{"formula": "Sb-doped InAs (F-43m, 6.25% of As sites substituted, 1.1×10²¹ cm⁻³)", "case": "periodic array of neutral dopants, at the undoped r2SCAN+rVV10 lattice, no spin-orbit coupling", "xc": "r²SCAN", "remark": "not checked against measurements", "shift of the valence band edge on doping (aligned at the host's cores) [eV]": 0.062, "spectral weight kept by the valence band edge [%]": 97, "share of the valence band edge on Sb [%]": 10, "shift of the conduction band edge on doping (aligned at the host's cores) [eV]": 0.094, "spectral weight kept by the conduction band edge [%]": 98, "share of the conduction band edge on Sb [%]": 2.5}
{"formula": "Si3Ge (P-4m2) with In on 3.12% of the Ge sites (3.8×10²⁰ cm⁻³)", "case": "ordered alloy, periodic array of neutral dopants, at the undoped r2SCAN lattice, no spin-orbit coupling", "xc": "r²SCAN", "remark": "not checked against measurements", "shift of the valence band edge on doping (aligned at the host's cores) [eV]": 0.125, "spectral weight kept by the valence band edge [%]": 84, "share of the valence band edge on In [%]": 6.2, "shift of the conduction band edge on doping (aligned at the host's cores) [eV]": 0.025, "spectral weight kept by the conduction band edge [%]": 98, "share of the conduction band edge on In [%]": 1.1}
{"formula": "AlAs:S (F-43m, N_S = 3.4×10²⁰ cm⁻³, 1.56% of As sites)", "case": "periodic array of neutral dopants, at the undoped r2SCAN lattice, no spin-orbit coupling", "xc": "LAK on r²SCAN geometries", "remark": "not checked against measurements", "shift of the valence band edge on doping (aligned at the host's cores) [eV]": -0.022, "spectral weight kept by the valence band edge [%]": 97, "share of the valence band edge on S [%]": 0.3, "shift of the conduction band edge on doping (aligned at the host's cores) [eV]": -0.030, "spectral weight kept by the conduction band edge [%]": 97, "share of the conduction band edge on S [%]": 2.3}
{"formula": "gallium-doped Si₃Ge (P-4m2) containing 1.9×10²⁰ cm⁻³ of substitutional Ga_Ge (1.56% of that sublattice)", "case": "ordered alloy, periodic array of neutral dopants, at the undoped r2SCAN lattice, no spin-orbit coupling", "xc": "TASK on r²SCAN geometries", "remark": "not checked against measurements", "shift of the valence band edge on doping (aligned at the host's cores) [eV]": 0.048, "spectral weight kept by the valence band edge [%]": 94, "share of the valence band edge on Ga [%]": 2.0, "shift of the conduction band edge on doping (aligned at the host's cores) [eV]": 0.019, "spectral weight kept by the conduction band edge [%]": 99, "share of the conduction band edge on Ga [%]": 0.4}
{"formula": "SiGe (F-43m) with Pb on 1.56% of the Si sites (3.7×10²⁰ cm⁻³)", "case": "ordered alloy, periodic array of neutral dopants, at the undoped r2SCAN lattice, no spin-orbit coupling", "xc": "r²SCAN", "remark": "not checked against measurements", "shift of the valence band edge on doping (aligned at the host's cores) [eV]": 0.034, "spectral weight kept by the valence band edge [%]": 97, "share of the valence band edge on Pb [%]": 2.4, "shift of the conduction band edge on doping (aligned at the host's cores) [eV]": -0.001, "spectral weight kept by the conduction band edge [%]": 98, "share of the conduction band edge on Pb [%]": 1.0}
{"formula": "wurtzite CdSe (P63mc) with Al on 2.78% of the Cd sites (4.9×10²⁰ cm⁻³)", "case": "periodic array of neutral dopants, at the undoped r2SCAN+rVV10 lattice, no spin-orbit coupling", "xc": "TASK on r²SCAN geometries", "remark": "not checked against measurements", "shift of the valence band edge on doping (aligned at the host's cores) [eV]": -0.038, "spectral weight kept by the valence band edge [%]": 92, "share of the valence band edge on Al [%]": 0.0, "shift of the conduction band edge on doping (aligned at the host's cores) [eV]": -0.078, "spectral weight kept by the conduction band edge [%]": 99, "share of the conduction band edge on Al [%]": 1.2}
{"formula": "Zn₂SnO₄ (P₄₁₂₂) doped to 1.5×10²¹ cm⁻³ with Ga on the Zn sublattice (6.25% of sites)", "case": "periodic array of neutral dopants, site beside 6 O, at the undoped r2SCAN lattice, site symmetry 2, no spin-orbit coupling", "xc": "r²SCAN", "remark": "not checked against measurements; another form is close in energy, and other methods may prefer it", "shift of the valence band edge on doping (aligned at the host's cores) [eV]": -0.086, "spectral weight kept by the valence band edge [%]": 92, "share of the valence band edge on Ga [%]": 0.2, "shift of the conduction band edge on doping (aligned at the host's cores) [eV]": -0.129, "spectral weight kept by the conduction band edge [%]": 99, "share of the conduction band edge on Ga [%]": 2.5}
{"formula": "heavily titanium-doped 3C-SiC (F-43m, doping concentration 3.0×10²¹ cm⁻³, 6.25% Si-site substitution)", "case": "periodic array of neutral dopants, at the undoped r2SCAN lattice, no spin-orbit coupling", "xc": "HSE06 on r²SCAN geometries", "remark": "not checked against measurements", "shift of the valence band edge on doping (aligned at the host's cores) [eV]": -0.216, "spectral weight kept by the valence band edge [%]": 92, "share of the valence band edge on Ti [%]": 4.2, "shift of the conduction band edge on doping (aligned at the host's cores) [eV]": 0.005, "spectral weight kept by the conduction band edge [%]": 86, "share of the conduction band edge on Ti [%]": 11}
{"formula": "thallium-doped Si₃Ge (P-4m2) containing 7.5×10²⁰ cm⁻³ of substitutional Tl_Si (2.08% of that sublattice)", "case": "ordered alloy, periodic array of neutral dopants, site beside 2 Si and 2 Ge, at the undoped r2SCAN lattice, site symmetry mm2, no spin-orbit coupling", "xc": "HSE06 on r²SCAN geometries", "remark": "not checked against measurements; another form is close in energy, and other methods may prefer it", "shift of the valence band edge on doping (aligned at the host's cores) [eV]": 0.236, "spectral weight kept by the valence band edge [%]": 85, "share of the valence band edge on Tl [%]": 6.4, "shift of the conduction band edge on doping (aligned at the host's cores) [eV]": 0.046, "spectral weight kept by the conduction band edge [%]": 96, "share of the conduction band edge on Tl [%]": 1.0}
{"formula": "Ru-doped 2H-WSe₂ (P63/mmc) with 4.17% of W sites substituted (6.7×10²⁰ cm⁻³)", "case": "bulk layered crystal, periodic array of neutral dopants, at the undoped r2SCAN+rVV10 lattice, site symmetry mm2, no spin-orbit coupling", "xc": "LAK on r²SCAN+rVV10 geometries", "remark": "not checked against measurements; another form is close in energy, and other methods may prefer it", "shift of the valence band edge on doping (aligned at the host's cores) [eV]": -0.112, "spectral weight kept by the valence band edge [%]": 81, "share of the valence band edge on Ru [%]": 4.7, "shift of the conduction band edge on doping (aligned at the host's cores) [eV]": -0.066, "spectral weight kept by the conduction band edge [%]": 81, "share of the conduction band edge on Ru [%]": 6.7}
{"formula": "Ge (Fd-3m) with Mg on 1.56% of the Ge sites (6.8×10²⁰ cm⁻³)", "case": "periodic array of neutral dopants, at the undoped r2SCAN lattice, no spin-orbit coupling, conduction band edge taken at L", "xc": "LAK on r²SCAN geometries", "remark": "not checked against measurements", "shift of the valence band edge on doping (aligned at the host's cores) [eV]": 0.223, "spectral weight kept by the valence band edge [%]": 84, "share of the valence band edge on Mg [%]": 1.5, "shift of the conduction band edge on doping (aligned at the host's cores) [eV]": 0.073, "spectral weight kept by the conduction band edge [%]": 91, "share of the conduction band edge on Mg [%]": 0.1}
{"formula": "ZnTe:P (F-43m, N_P = 5.6×10²⁰ cm⁻³, 3.12% of Te sites)", "case": "periodic array of neutral dopants, at the undoped r2SCAN+rVV10 lattice, no spin-orbit coupling", "xc": "r²SCAN", "remark": "not checked against measurements", "shift of the valence band edge on doping (aligned at the host's cores) [eV]": 0.043, "spectral weight kept by the valence band edge [%]": 98, "share of the valence band edge on P [%]": 2.8, "shift of the conduction band edge on doping (aligned at the host's cores) [eV]": 0.009, "spectral weight kept by the conduction band edge [%]": 99, "share of the conduction band edge on P [%]": 2.0}
{"formula": "GaN (P63mc) at a doping level of 2.7×10²¹ cm⁻³ (6.25% substitution of N by Sn)", "case": "periodic array of neutral dopants, at the undoped r2SCAN lattice, no spin-orbit coupling", "xc": "TASK on r²SCAN geometries", "remark": "not checked against measurements", "shift of the valence band edge on doping (aligned at the host's cores) [eV]": -0.134, "spectral weight kept by the valence band edge [%]": 63, "share of the valence band edge on Sn [%]": 0.4, "spin splitting of the valence band edge (minority minus majority) [eV]": 0.008, "shift of the conduction band edge on doping (aligned at the host's cores) [eV]": -0.157, "spectral weight kept by the conduction band edge [%]": 73}
{"formula": "InSb:Cd (F-43m, N_Cd = 2.3×10²⁰ cm⁻³, 1.56% of In sites)", "case": "periodic array of neutral dopants, at the undoped r2SCAN+rVV10 lattice, no spin-orbit coupling", "xc": "TASK on r²SCAN geometries", "remark": "not checked against measurements", "shift of the valence band edge on doping (aligned at the host's cores) [eV]": 0.040, "spectral weight kept by the valence band edge [%]": 98, "share of the valence band edge on Cd [%]": 0.8, "shift of the conduction band edge on doping (aligned at the host's cores) [eV]": 0.036, "spectral weight kept by the conduction band edge [%]": 99, "share of the conduction band edge on Cd [%]": 0.5}
{"formula": "ZnTe:In (F-43m, N_In = 5.6×10²⁰ cm⁻³, 3.12% of Zn sites)", "case": "periodic array of neutral dopants, at the undoped r2SCAN+rVV10 lattice, no spin-orbit coupling", "xc": "TASK on r²SCAN geometries", "remark": "not checked against measurements", "shift of the valence band edge on doping (aligned at the host's cores) [eV]": -0.003, "spectral weight kept by the valence band edge [%]": 99, "share of the valence band edge on In [%]": 0.4, "spin splitting of the valence band edge (minority minus majority) [eV]": 0.014}
{"formula": "Ta_Ga-doped α-Ga₂O₃ (R-3c) at 6.25% Ga-site occupancy (2.6×10^21 cm^-3)", "case": "periodic array of neutral dopants, at the undoped r2SCAN lattice, no spin-orbit coupling", "xc": "TASK on r²SCAN geometries", "remark": "not checked against measurements; dopant states pin the Fermi level, so the carrier count is an estimate", "shift of the valence band edge on doping (aligned at the host's cores) [eV]": -0.084, "spectral weight kept by the valence band edge [%]": 94, "share of the valence band edge on Ta [%]": 0.3, "spin splitting of the valence band edge (minority minus majority) [eV]": 0.008, "shift of the conduction band edge on doping (aligned at the host's cores) [eV]": 0.161, "spectral weight kept by the conduction band edge [%]": 95}
{"formula": "Ge-doped BP (F-43m, 3.12% of B sites substituted, 1.3×10²¹ cm⁻³)", "case": "periodic array of neutral dopants, at the undoped r2SCAN lattice, no spin-orbit coupling", "xc": "r²SCAN", "remark": "not checked against measurements", "shift of the valence band edge on doping (aligned at the host's cores) [eV]": -0.033, "spectral weight kept by the valence band edge [%]": 99, "share of the valence band edge on Ge [%]": 1.9, "shift of the conduction band edge on doping (aligned at the host's cores) [eV]": -0.123, "spectral weight kept by the conduction band edge [%]": 97, "share of the conduction band edge on Ge [%]": 4.4}
{"formula": "InAlP2 (P-4m2) with Te on 3.12% of the P sites (6.8×10²⁰ cm⁻³)", "case": "ordered alloy, periodic array of neutral dopants, at the undoped r2SCAN lattice, no spin-orbit coupling", "xc": "LAK on r²SCAN geometries", "remark": "not checked against measurements", "shift of the valence band edge on doping (aligned at the host's cores) [eV]": -0.037, "spectral weight kept by the valence band edge [%]": 99, "share of the valence band edge on Te [%]": 3.1, "shift of the conduction band edge on doping (aligned at the host's cores) [eV]": -0.066, "spectral weight kept by the conduction band edge [%]": 94, "share of the conduction band edge on Te [%]": 1.9}
{"formula": "c-BN:C (F-43m) with C_N on 6.25% of N sites, 5.3×10²¹ cm⁻³", "case": "periodic array of neutral dopants, at the undoped r2SCAN lattice, no spin-orbit coupling", "xc": "r²SCAN", "remark": "not checked against measurements", "shift of the valence band edge on doping (aligned at the host's cores) [eV]": 0.558, "spectral weight kept by the valence band edge [%]": 85, "share of the valence band edge on C [%]": 14, "shift of the conduction band edge on doping (aligned at the host's cores) [eV]": 0.224, "spectral weight kept by the conduction band edge [%]": 99, "share of the conduction band edge on C [%]": 2.0}
{"formula": "Zn2SnO4 (P4122) with Ce on 12.5% of the Sn sites (1.5×10²¹ cm⁻³)", "case": "periodic array of neutral dopants, at the undoped r2SCAN lattice, no spin-orbit coupling", "xc": "HSE06 on r²SCAN geometries", "remark": "not checked against measurements", "shift of the valence band edge on doping (aligned at the host's cores) [eV]": 0.004, "spectral weight kept by the valence band edge [%]": 96, "share of the valence band edge on Ce [%]": 0.8, "shift of the conduction band edge on doping (aligned at the host's cores) [eV]": 0.195, "spectral weight kept by the conduction band edge [%]": 90, "share of the conduction band edge on Ce [%]": 1.1}
{"formula": "InAs:Ti (F-43m, N_Ti = 5.6×10²⁰ cm⁻³, 3.12% of In sites)", "case": "periodic array of neutral dopants, at the undoped r2SCAN+rVV10 lattice, site symmetry -42m, no spin-orbit coupling", "xc": "TASK on r²SCAN geometries", "remark": "not checked against measurements; another form is close in energy, and other methods may prefer it", "shift of the valence band edge on doping (aligned at the host's cores) [eV]": -0.094, "spectral weight kept by the valence band edge [%]": 90, "share of the valence band edge on Ti [%]": 3.4, "spin splitting of the valence band edge (minority minus majority) [eV]": 0.026, "shift of the conduction band edge on doping (aligned at the host's cores) [eV]": 0.102, "spectral weight kept by the conduction band edge [%]": 95}
{"formula": "CdTe:Li (F-43m, N_Li = 2.3×10²⁰ cm⁻³, 1.56% of Cd sites)", "case": "periodic array of neutral dopants, at the undoped r2SCAN+rVV10 lattice, no spin-orbit coupling", "xc": "r²SCAN", "remark": "not checked against measurements", "shift of the valence band edge on doping (aligned at the host's cores) [eV]": 0.018, "spectral weight kept by the valence band edge [%]": 98, "share of the valence band edge on Li [%]": 0.1, "shift of the conduction band edge on doping (aligned at the host's cores) [eV]": 0.044, "spectral weight kept by the conduction band edge [%]": 98, "share of the conduction band edge on Li [%]": 0.1}
{"formula": "In₂O₃:Te (Ia-3, [Te] = 9.5×10²⁰ cm⁻³, 3.12% of In sites)", "case": "periodic array of neutral dopants, site beside 6 O, at the undoped r2SCAN lattice, site symmetry 3, no spin-orbit coupling", "xc": "TASK on r²SCAN geometries", "remark": "not checked against measurements; another form is close in energy, and other methods may prefer it", "shift of the valence band edge on doping (aligned at the host's cores) [eV]": -0.045, "spectral weight kept by the valence band edge [%]": 92, "share of the valence band edge on Te [%]": 0.2, "shift of the conduction band edge on doping (aligned at the host's cores) [eV]": 0.225, "spectral weight kept by the conduction band edge [%]": 79, "share of the conduction band edge on Te [%]": 5.2}
{"formula": "rutile GeO2 (P42/mnm) with Hf on 4.17% of the Ge sites (1.5×10²¹ cm⁻³)", "case": "periodic array of neutral dopants, at the undoped r2SCAN lattice, no spin-orbit coupling", "xc": "LAK on r²SCAN geometries", "remark": "not checked against measurements", "shift of the valence band edge on doping (aligned at the host's cores) [eV]": -0.012, "spectral weight kept by the valence band edge [%]": 99, "share of the valence band edge on Hf [%]": 0.1, "shift of the conduction band edge on doping (aligned at the host's cores) [eV]": 0.210, "spectral weight kept by the conduction band edge [%]": 94, "share of the conduction band edge on Hf [%]": 0.6}